* YCI (space group #12): r2SCAN+rVV10 formation energy from the elements -1.06 eV per atom
* K4MnAsCl3 (space group P4/nmm): DFT-PBE total magnetic moment per atom 0.22 μB per atom
* Mo4LiO8 (space group #6): r2SCAN+U formation energy from the elements -1.99 eV per atom
* LiKS2O7 (space group #5): DFT-HSE06 calculated direct band gap 7.69 eV
* AlBe4Fe (space group #216), no spin: DFT-r2SCAN formation energy from the elements -0.16 eV per atom
* Pt2BaGe2 (space group #129): DFT-PBE formation energy from the elements -0.76 eV per atom
* SnLi4S4 (space group #121): DFT-r2SCAN ρ_calc 2.36 g/cm3, atomization energy per atom 3.51 eV per atom; vs observed: SnLi4S4 (orthorhombic, Pnma): density 2.6 g/cm³ (100 K, X-ray density)
* Bi2Th3O8I2 (space group I4/mmm): DD-r2SCANH with spin-orbit coupling DD-r²SCANH direct–fundamental gap difference E_g,dir − E_g 0.16 eV
* TcUK2O6 (space group #225): r2SCAN+U total magnetic moment per atom 0.00 μB per atom
* Dy2S3 (space group #155): DFT-r2SCAN formation energy from the elements -2.31 eV per atom
* LiAsSe (space group #11): DFT-r2SCAN formation energy from the elements -0.69 eV per atom
* Ta6Ti3C7Br2 (space group #156): r2SCAN+rVV10 total magnetic moment per atom 0.00 μB per atom
* Ta3Te2Se4 (space group #156): optB86b-vdW total magnetic moment per atom 0.00 μB per atom
* ZrRuSi (space group Pnma): DFT-r2SCAN ρ_calc 7.57 g/cm3, decomposition energy (negative if stable) 15 meV/atom, atomization energy per atom 6.54 eV per atom, density of states at the Fermi level 0.31 per eV per atom
* Ni20B6As3 (space group Fm-3m): DFT-r2SCAN ρ_calc 8.53 g/cm3, decomposition energy (negative if stable) 58 meV/atom, atomization energy per atom 5.00 eV per atom, density of states at the Fermi level 0.64 per eV per atom
* Hf2Sc2B5C (space group #164): DFT-r2SCAN formation energy from the elements -0.94 eV per atom
* Mn2RaN2 (space group #139): DFT-r2SCAN total magnetic moment per atom 0.00 μB per atom
* W2ScKO8 (space group #15): DFT-HSE06 calculated direct band gap 4.72 eV
* lepidocrocite-type VO2H (space group #36): DFT-HSE06 calculated direct band gap 3.21 eV
* SnMgF6 (space group #148): r2SCAN+rVV10 total magnetic moment per atom 0.00 μB per atom
* Ta2NbCl7 (space group I4/mmm): r2SCAN+rVV10 mean atomic volume 24.0 Å³ per atom
* VCa2O4 (space group #141): r2SCAN+U (remark: the magnetic order is undecided) largest atom-resolved magnetic moment 0.76 Bohr magnetons, saturation magnetisation μ_0M_s 0.13 T, FM stabilisation energy against the most favourable competing order 0.0 meV per magnetic atom
* V2TeI2 (space group #194): DFT-r2SCAN largest atom-resolved magnetic moment 2.58 Bohr magnetons, saturation magnetisation μ_0M_s 0.00 T, FM stabilisation energy against the most favourable competing order -72 meV per magnetic atom
* HoNaCs2I6 (space group #87): DFT-HSE06 (remark: 4f levels left out) calculated direct band gap 4.47 eV
* Hg5Cs2Br2Cl10 (space group #12), gap: HSE06: the Bethe-Salpeter equation (on r2SCAN's bands) lowest singlet exciton binding energy from the Bethe–Salpeter equation 0.594 eV, energy separation from S_1 to the first bright excitonic state 0.000 meV, total oscillator strength of the first bright excitonic transition 0.42 per nm³, polarization-maximized oscillator strength of the lowest bright excitonic transition 1.3 per nm³, exciton singlet–triplet splitting 445.0 meV
* TiRb2F6 (space group #164): DFT-r2SCAN calculated direct band gap 5.56 eV
* CuRb2As (space group #63): HSEsol total magnetic moment per atom 0.00 μB per atom
* Cs3LiSn4 (space group Cmc21): DFT-r2SCAN ρ_calc 3.98 g/cm3, decomposition energy (negative if stable) 24 meV/atom, atomization energy per atom 2.48 eV per atom
* BiSmTe (space group #129): r2SCAN+rVV10 (remark: 4f levels left out) calculated band gap 0.00 eV
* Zn2AgCs3As3 (space group #189): r2SCAN+rVV10 formation energy from the elements -0.46 eV per atom
* Cu2SO4 (space group #70): r2SCAN+D4 total magnetic moment per atom 0.00 μB per atom
* KH2I2 (space group #115), start: HSE06: derived from G₀W₀@HSE06 G0W0 correction to the HSE06 band gap 0.90 eV